First-principles data

Task: estimate the PBEsol result for monoclinic HfTaW<sub>2</sub>O<sub>8</sub> (space group C2/m).
Answer: energy of formation -2.43 eV per atom

Q: What does PET-MAD-S 1.6 (machine-learned potential) give for tetragonal Ca<sub>3</sub>NbAu<sub>4</sub> (space group P4/mmm)?
A: The energy of formation is -0.52 eV per atom.

Q: What does r2SCAN give for monoclinic Mg<sub>3</sub>Si<sub>2</sub>GeP<sub>6</sub> (space group C2)?
A: The energy of formation is -0.40 eV per atom.

Q: What does HSE06 give for orthorhombic HfV<sub>2</sub>N<sub>2</sub> (space group Immm)?
A: The energy of formation is -1.25 eV per atom.